DFT results

Q: What does r2SCAN+rVV10 give for BaTi₃Bi₄ [Fmmm]?
A: The wavelength (dip in reflectance) is 440 nm and the reflectance (dip in reflectance) is 41 %.

Task: estimate the r2SCAN+rVV10 result for CaIn2Sb [I-4m2].
Answer: wavelength (dip in reflectance) 700 nm and reflectance (dip in reflectance) 64 %

Q: What does DFT-r2SCAN give for HfAgGa2 [P4/mmm]?
A: The wavelength (dip in reflectance) is 740 nm and the reflectance (dip in reflectance) is 50 %.

Q: What does DFT-r2SCAN give for Mg6AlO8 [Fm-3m]?
A: The wavelength (dip in reflectance) is 570 nm and the reflectance (dip in reflectance) is 1 %.

Task: estimate the DFT-r2SCAN result for ScMgAl4 [F-43m].
Answer: wavelength (dip in reflectance) 530 nm and reflectance (dip in reflectance) 58 %

Q: What does DFT-r2SCAN give for NiMnTe [F4̄3m]?
A: The wavelength (dip in reflectance) is 400 nm and the reflectance (dip in reflectance) is 42 %.

Q: What does DFT-r2SCAN give for Ca₂InSn [P4/mmm]?
A: The wavelength (dip in reflectance) is 460 nm and the reflectance (dip in reflectance) is 44 %.

Task: estimate the DFT-r2SCAN result for UZrRh₆ [P4/mmm].
Answer: wavelength (dip in reflectance) 540 nm and reflectance (dip in reflectance) 46 %

Task: estimate the DFT-r2SCAN result for Ca₂Au₄Ga₃Al [P4̄m2].
Answer: wavelength (dip in reflectance) 630 nm and reflectance (dip in reflectance) 62 %

Task: estimate the DFT-r2SCAN result for MgRh₂P₂ [I4/mmm].
Answer: wavelength (dip in reflectance) 650 nm and reflectance (dip in reflectance) 46 %

Task: estimate the DFT-r2SCAN result for DyZn5 [P6/mmm].
Answer: wavelength (dip in reflectance) 450 nm and reflectance (dip in reflectance) 52 %

Task: estimate the DFT-r2SCAN result for Hf₃Rh₄Ag [R3̄m].
Answer: wavelength (dip in reflectance) 560 nm and reflectance (dip in reflectance) 40 %